Calculations on Sr2Pd3Bi [#166] with DFT (r2SCAN) yield an average QTAIM atomic volume of Sr of 19.0 Å3, an average QTAIM atomic volume of Pd of 23.8 Å3 and an average QTAIM atomic volume of Bi of 27.9 Å3. Calculations on Ca8NiAu2 [#12] with DFT (r2SCAN) yield a Ca 3d PDOS at EF (states/eV/Ca atom) of 0.47, a Ni 3d PDOS at EF (states/eV/Ni atom) of 0.17 and an Au 5d PDOS at EF (states/eV/Au atom) of 0.028.